| Formula | Space group | Method | Lowest optical phonon at the zone centre (negative if imaginary) [cm⁻¹] |
|---|---|---|---|
| Mo3 S5 Te3 Ti1 | #156 | r2SCAN+D3(BJ) | 18.17 |